Computed values

Compound, Space group, Case, Method, Result
PtSbSe, "P2_13, no. 198", 121Sb Mössbauer spectrum, r2SCAN meta-GGA, isomer shift against InSb (Sb) -1.79 mm/s; quadrupole coupling (Sb) -12.22 mm/s; field gradient Vzz (Sb) 27.9 ×10²¹ V/m²; field gradient's asymmetry (Sb) 0.00
Tl3Np2ZrS6, "C2/m, no. 12", -, HSE06 hybrid DFT, calculated band gap 0.15 eV
Rb2KAs2, C2/c, -, r²SCAN+rVV10, magnetisation 0.064 T; spin polarisation at Fermi level -99 %
ordered La3AsTe1.5Se0.5, "C2/m, no. 12", -, r²SCAN+rVV10, nearest neighbours (La–As) 3.01 Å; nearest neighbours (La–Se) 3.06 Å; nearest neighbours (La–Te) 3.26 Å
Tl2Ba(CO3)2, R-3m, -, r2SCAN meta-GGA, nearest neighbours (C–O) 1.29 Å; nearest neighbours (Ba–O) 2.64 Å; nearest neighbours (Tl–O) 2.99 Å
Mn5V(PO4)6, "P1, no. 1", -, r²SCAN+U shifted to the HSE06 gap, refractive index at 589 nm (at 8° from b) 2.05; refractive index at 589 nm (at 16° from a) 2.16; refractive index at 589 nm (at 55° from c) 2.29
AgCdBr3, "P2_1/m, no. 11", -, r²SCAN+rVV10, formation energy -0.77 eV/atom
Li2TaSbO6, "R3, no. 146", -, r2SCAN meta-GGA, quadrupole coupling size (Sb) 1.26 MHz; highest NQR line (Sb) 0.377 MHz